Computed values

r²SCAN+rVV10 run on RbYNb6Cl18 [R3] finished: occupied Cl 3p band center relative to the valence band maximum = -4.40 eV
HSE06 run on MnZrO4 [No. 13] finished: theoretical smallest direct band-gap energy Eg,dir = 3.33 eV
r²SCAN run on TiPtSi [No. 11] finished: interband ε2 at 3 eV = 14, interband ε2 at 5 eV = 11
r²SCAN run on ScHf2Zr4Ti [No. 123] finished: average QTAIM charge of Sc = 1.21 e, average QTAIM charge of Hf = -0.86 e, average QTAIM charge of Zr = 0.04 e, average QTAIM charge of Ti = 0.37 e